First-principles data

At the r2SCAN level, Ir2RuBa4O10 (No. 36) shows a modulus of rigidity of 45.6 GPa, an elastic modulus of 120 GPa, a Poisson's ratio (μ) of 0.32, a D_calc of 7.83 g cm⁻³, a bulk modulus (K) of 108 GPa and an A^U of 0.09.

According to r²SCAN+rVV10, RbLi2ScCl6 (R-3) has an ab-plane hole mass of 2.5 m₀.